Computed values

Task: estimate the HSE06 ΔSCF on r2SCAN+rVV10 geometries result for an F atom (bonded to C, and to Hf of the surface) of intact adsorbed hexafluorobutadiene on bare (-111) surface of monoclinic HfO2 (coverage 0.76 × 10¹⁴ cm⁻²) (remark: its lab check passed, but had no case like this; at best metastable, as a reacted form is lower).
Answer: F 1s binding energy (referenced to the vacuum level of the adsorbate-free surface, calibrated to one measured line) 691.65 eV